First-principles data

formula; space group; case; functional; frequency of the lowest Γ-point optical mode (negative values denote imaginary frequencies) [cm-1]
copper(II) oxide (CuO); P42/mmc, tetragonal; +4.5% shear strain between [110] and [001]; PBEsol; 172.7